When tetragonal Au4BiInPd2 [P4/mmm] is calculated with DFT (PBE) (remark: doubtful: it includes the strain energy of another functional's geometry), the energy of mixing from Au2PdIn and Au2PdBi in the P4/mmm structure is 16.52 meV/atom.